Calculated properties

Hf(OiPr)4 adsorbed on TiN(111), with a full layer of NH in the places of the next N, 0.68 intact molecules per nm² | r²SCAN+rVV10 (remark: an idealized termination) | shortest adsorbate–surface Hf–N distance 2.36 Å | shortest hydrogen bond donated by surface N-H groups, H···O distance 1.76 Å | largest change in Hf–O bond distance upon adsorption 0.136 Å